DFT results

compound; space group; system; method; theoretical mismatch between the G0W0 gap and 0.95 eV [eV]
Sn2Sb2Te5; P-3m1; start: r²SCAN; derived from G₀W₀@r²SCAN; 0.47